Computed values

ceria (CeO2) (Fm-3m, no. 225), Co in an interstitial position
functional: r²SCAN
Bader charge of the Co atom (defect charge +4): 1.49 e
Bader charge of the Co atom (defect charge +2): 1.22 e
Bader charge of the Co atom (defect charge +1): 1.03 e